Cu$_{2}$InBSe$_{4}$ (No. 82) by HSE06 → computed least direct gap 1.77 eV, density 5.67 g/cm³, energy above competing phases 24 meV/atom
CsMgScSe$_{3}$ (No. 63) by r2SCAN → computed least direct gap 2.34 eV
Sr$_{3}$Ru$_{2}$O$_{9}$ (No. 2) by HSE06 → computed least direct gap 1.80 eV, computed band gap with spin-orbit coupling 1.76 eV
Mg$_{2}$CdO$_{3}$ (No. 164) by HSE06 → computed least direct gap 3.83 eV